{"compound": "pristine (001) facet of m-HfO2", "system": "F atom (bonded to C; F-C 1.32 Å; one of 2 alike) of intact adsorbed hexafluoroacetylacetone (enol), areal coverage of 0.95 per square nanometer", "method": "HSE06 ΔSCF on r2SCAN+rVV10 geometries", "remark": "not checked against measurements; the surface is metastable, as it has a lower form; at best metastable, as a reacted form is lower; a bond of the surface opens", "ΔEB(F 1s) vs. F bonded to C in gas-phase Hhfac, mean of 3 alike atoms [eV]": -0.26}
{"compound": "polar orthorhombic (Pca21) ZrO2 with N on 3.12% of the anion sites and Cl on 3.12% of the anion sites", "system": "homogeneous switching via polar/spacer layer exchange, stress-free Zr32O60N2Cl2 cell", "method": "DFT (LDA)", "remark": "the same calculation in r2SCAN+rVV10 missed its lab check; real films switch at far lower fields", "intrinsic coercive field from the maximum slope of the switching path, forward [MV/cm]": 10.9, "intrinsic Ec from the steepest slope of the path (backward) [MV/cm]": 1.0}
{"compound": "Si(110) with adsorbed H covering the rest of the surface", "system": "band of the symmetric Ge-Cl stretch of Cl bonded to Ge (mixed with the Ge-Si stretch of Si bonded to Ge and three Si; motion of the slab's own bonds; one mode per cell) at the reacting site after the step GeCl4(g) → GeCl3* + Cl* (at two bonded surface atoms (bare Si and bare Si)), 1.3 nm² supercell", "method": "DFT (PBEsol)", "remark": "not checked against measurements; the product may have lower forms; less sure, as it couples to atoms that were held", "IR intensity per cell with the field normal to the surface [km/mol]": 7.3}
{"compound": "a-InGaZnO4 cooled at a rate of 3 × 10¹² K/s", "system": "Ga atom (bonded to 4 O; 3.35 Å from the defect) at an O vacancy with one H 2.1 Å away (charge -1; as H on metal; the missing O was bonded to 2 In, 1 Ga and 1 Zn; the metals nearest to the vacant site are In at 1.3 Å, In at 2.1 Å, Ga at 2.3 Å, Zn at 2.7 Å and Ga at 3.4 Å)", "method": "HSE06 on r2SCAN geometries", "remark": "such values missed their lab check; a learned potential made the glass; metals trap two of the electrons, and in HSE06 such forms are almost never as stable as charge +1", "gallium-71 quadrupolar coupling C_Q [MHz]": -22.2}
{"compound": "the gas-phase ligand exchange BH2CH3 + SiH4 → BH3 + SiH3CH3", "method": "transition-state theory with Eckart tunneling on CCSD(T)//ωB97X-D3(BJ)", "remark": "not checked against measurements", "common logarithm of the high-pressure limiting rate coefficient in cm³ molecule⁻¹ s⁻¹ at 100 °C": -25.3, "common logarithm of the high-pressure limiting rate coefficient in cm³ molecule⁻¹ s⁻¹ at 200 °C": -22.9, "common logarithm of the high-pressure limiting rate coefficient in cm³ molecule⁻¹ s⁻¹ at 300 °C": -21.3, "common logarithm of the high-pressure limiting rate coefficient in cm³ molecule⁻¹ s⁻¹ at 400 °C": -20.1}
{"compound": "gaseous Ru(EtCp)(CO)2", "system": "name: dicarbonyl(ethylcyclopentadienyl)ruthenium", "method": "G0W0@ωB97X-D3(BJ)//ωB97X-D3(BJ)", "remark": "not checked against measurements", "binding energy of occupied level 1, counted from the highest, with levels of like energy grouped [eV]": 7.0, "binding energy of occupied level 2, counted from the highest, with levels of like energy grouped [eV]": 8.0, "binding energy of occupied level 3, counted from the highest, with levels of like energy grouped [eV]": 8.3, "binding energy of occupied level 4, counted from the highest, with levels of like energy grouped [eV]": 8.5, "binding energy of occupied level 5, counted from the highest, with levels of like energy grouped [eV]": 9.0, "binding energy of occupied level 6, counted from the highest, with levels of like energy grouped [eV]": 9.3}
{"compound": "Al", "space_group": "Fm-3m", "system": "P migration by the interstitial mechanism, under 1 bar each of PH3 and H2, as if the solution stayed dilute and no compound formed", "method": "r2SCAN + harmonic transition-state theory", "remark": "not checked against measurements; the barrier differs much at the rougher settings that chose the path", "log10 permeability in atoms/(m·s) at 100 °C": -15.1, "log10 permeability in atoms/(m·s) at 400 °C": 1.8, "log10 permeability in atoms/(m·s) at 800 °C": 9.7}
{"compound": "CH2OH adsorbed on Rh(111) precovered with 1.9 acac per nm²", "system": "1.57 nm² cell, acac: acetylacetonate", "method": "r2SCAN+rVV10//rev-vdW-DF2", "remark": "the same calculation in rev-vdW-DF2 missed its lab check on clean surfaces; the slab's lower magnetic state isn't used", "ΔEf (vs. CH4(g), H2O(g), H2(g)) [eV]": 0.78}
{"compound": "reaction MoO2(acac)2(g) + 4 HCOOH(g) → Mo(s) + 11 HCHO(g) + 3 CO(g)", "system": "acac: acetylacetonate", "method": "rev-vdW-DF2", "remark": "this method missed its lab check, putting depositions too far uphill", "electronic energy change of the reaction, ΔE [eV]": 15.82, "Gibbs free energy change at 200 °C for gaseous reactants and products each at 1 bar [eV]": 7.80, "Gibbs free energy change at 300 °C for gaseous reactants and products each at 1 bar [eV]": 6.37, "Gibbs free energy change at 400 °C for gaseous reactants and products each at 1 bar [eV]": 4.95}
{"compound": "amorphous In-Ga oxide (In:Ga = 1:1)", "system": "O atom (bonded to 1 In and 2 Ga at 1.80 to 2.18 Å), defect-free, quenched sample 6", "method": "LAK on r2SCAN geometries", "remark": "such values missed their lab check; a learned potential made the glass", "oxygen-17 quadrupolar coupling C_Q [MHz]": 4.88}
{"compound": "amorphous Ga-Zn-O with Ga:Zn = 1:1", "system": "Zn atom (bonded to 4 O; 3.20 Å from the defect) at interstitial H (charge -1; as H on metal; nearest metals Zn at 1.6 Å, Zn at 1.8 Å, Ga at 2.9 Å, Zn at 3.2 Å and Zn at 3.3 Å)", "method": "DFT (r2SCAN)", "remark": "not checked against measurements; a learned potential made the glass; usually not the lowest form at this charge; without the cell's charged background, about 0.2 eV higher per unit of positive charge; with the core hole its sign may differ", "initial-state Zn 1s core-level shift (CLS) from the mean Zn binding energy in the defect-free film [eV]": -0.07, "initial-state chemical shift of the Zn 1s XPS binding energy from the same atom's defect-free value [eV]": 0.03}
{"compound": "a-InGaZnO (In:Ga:Zn = 4:1:1)", "system": "In atom (bonded to 6 O; 2.65 Å from the defect) at interstitial H (charge -1; as H on metal; nearest metals In at 1.9 Å, In at 2.0 Å, In at 2.7 Å, In at 2.9 Å and In at 3.5 Å)", "method": "DFT (r2SCAN)", "remark": "not checked against measurements; a learned potential made the glass; usually not the lowest form at this charge; without the cell's charged background, about 0.2 eV higher per unit of positive charge; with the core hole its sign may differ", "initial-state In 1s core-level shift (CLS) from the mean In binding energy in the defect-free film [eV]": -0.03, "initial-state chemical shift of the In 1s XPS binding energy from the same atom's defect-free value [eV]": 0.10}